formula, system, method, total number of gauche linkages in the tails [per cell], average number of molecule–surface bonds [per molecule], average C(molecule)–Cu(surface) bond distance [angstrom]
clean Cu(111), "ordered monolayer of the alkyne C6H10 (R-C≡CH → RCC* + ½ H2, R = butyl), grafting density 5.21 molecules/nm², 2 per simulation cell", rev-vdW-DF2, 0, 4, 2.11